Q: What does HSE06 give for CdGa4P4Te (R3m)?
A: The calculated bandgap is 0.73 eV.

Q: What does PBEsol give for CdBeSe2 (Pmc2_1, no. 26)?
A: The calculated bandgap is 1.51 eV.